tetragonal VCu2MgTe4 (I-42m)
functional: DFT (PBEsol)
DOS near E_F (about ±0.2 eV): 0.429 states/eV per atom
electron spin polarization in an energy window around E_F: 99.07 %
largest single-site spin moment (m_max): 1.282 μB

monoclinic Ga3TeSe2 (Cm)
functional: r²SCAN+D3(BJ)
lowest zone-center optical phonon frequency (negative if imaginary): 50.31 cm^-1

hexagonal SrNaAt3 (P63/mmc), at p = 3 GPa
functional: r²SCAN+D3(BJ)-ATM
remark: without LO-TO splitting
highest optical phonon frequency at Γ: 196 cm^-1

orthorhombic HfTa3C4 (Pmmm)
functional: DFT (PBEsol)
DOS near E_F (about ±0.2 eV): 0.316 states/eV per atom
G_H: 227.5 GPa
VRH Young's modulus: 551.8 GPa
Hill-averaged Poisson ratio: 0.213
polycrystalline P-wave velocity: 6.617 km s⁻¹
isotropic aggregate V_S: 3.996 km s⁻¹

Zr2AgAl (P4/mmm)
functional: HSE06 hybrid DFT
average volume per atom: 19.4 Å³ per atom

BeZn4S4Te (R3m)
functional: r2SCAN meta-GGA
formation energy from the elements: -0.85 eV per atom

orthorhombic AlCoRu (Cmcm), (001) biaxial strain, ε = -1.6%
functional: r2SCAN meta-GGA
magnetization M: 0.87 μB per atom

tetragonal Au3AsTe4 (I-42m)
functional: PET-OMat-S (machine-learned potential)
elastic stiffness c44: 14.82 GPa
Hill-averaged Poisson ratio: 0.389
polycrystalline P-wave velocity: 2.896 km s⁻¹
isotropic aggregate V_S: 1.234 km s⁻¹
Debye temperature Θ_D from the average sound velocity: 131.3 K

MgIn2GeN4 (I-42m)
functional: HSE06 hybrid DFT
calculated minimum direct band gap: 1.989 eV

orthorhombic SnSiGe2 (Pmm2), at p = 4.5 GPa
functional: r2SCAN meta-GGA
average volume per atom: 23.5 Å³ per atom

rhombohedral Ge5STe4 (R-3m)
functional: BEEF-vdW
calculated band gap E_g: 0.28 eV

tetragonal InMn2AgTe4 (I-42m), (001) biaxial strain, ε = -0.75%
functional: HSE06 hybrid DFT
lowest zone-center optical phonon frequency (negative if imaginary): 39.01 cm^-1